alpha-quartz silicon(IV) oxide, F–vacancy complex (F_O–V_Si), charge 0, spin 1/2, about C1 symmetry, nucleus: O with 1 Si at 1.65 Å, with the most spin
functional: HSE06 hybrid DFT
p-orbital spin population in the atom's PAW sphere: 0.720 electrons